Calculated properties

ordered Hf0.75Ti0.25N (R-3m), +2% biaxial strain in the (0001) plane | PBEsol | density of states within about 0.2 eV of the Fermi level: 0.320 states/eV per atom | energy relative to the unstrained cell: 12.49 meV/atom | mean in-plane stress, positive in tension: 9.232 GPa
In2AlAs3 (C2221) | r2SCAN (remark: doubtful: it includes the strain energy of another functional's geometry) | energy of formation: -0.47 eV/atom
Cs2Mn3N2Se (P6/mmm) | PBE (remark: not the ground state) | density: 3.400 g/cm³ | lattice constant a: 6.482 Å | mean distance from the Mn site to its 2 nearest neighbours: 1.871 Å
VNbC2 (P-6m2) | PBEsol | energy of formation: -0.44 eV/atom
NaNbO2 (P3m1) | SevenNet-0 (machine-learned potential) | energy relative to the P63/mmc order: 528.9 meV/atom
In6Ga2Se5S3 (Pm), -2.4% biaxial strain in the (001) plane | PBE+D3(BJ) | hole mass (harmonic mean over directions): 0.280 m_e | energy relative to the unstrained cell: 9.137 meV/atom | mean in-plane stress, positive in tension: -2.299 GPa
SrPbSn2O6 (P4/mmm) | optB88-vdW | mean electron mass: 0.21 m_e
W2MoSe9 (Cmmm) | revTPSS | calculated band gap: 0.00 eV
BaSrTi2O6 (Pmm2) | PBEsol | volume: 12.2 Å³/atom
ideal β-cristobalite GeO2, +2% biaxial strain in the (110) plane, other dimensions held | PBEsol (remark: doubtful) | energy relative to the unstrained cell: 13.26 meV/atom
anti-Ruddlesden-Popper Ca4Sb2O | PBE (remark: doubtful) | static permittivity: 35.8
Ni4GeSi (P-6m2) | r2SCAN+rVV10 | density of states within about 0.2 eV of the Fermi level: 0.578 states/eV per atom